Computed values

| crystal | case | method | remark | ¹⁷O quadrupolar coupling constant C_Q [MHz] | electric field gradient asymmetry parameter |
|---|---|---|---|---|---|
| amorphous InZnO_x (In/Zn = 2/1) | O atom (bonded to 1 In and 3 Zn; 3.76 Å from the defect) at an O vacancy (charge +2; the missing O was bonded to 1 In and 3 Zn; nearest metals Zn at 1.8 Å, Zn at 2.0 Å, In at 2.7 Å, Zn at 2.7 Å and In at 3.3 Å) | r2SCAN | such values missed their lab check; a learned potential made the glass | 2.53 | 0.74 |
| amorphous InGaO_x (In/Ga = 1/2) | O atom (bonded to 2 In and 1 Ga at 1.85 to 2.16 Å), pristine, quenched model 5 | r2SCAN | such values missed their lab check; a learned potential made the glass | 6.05 | 0.09 |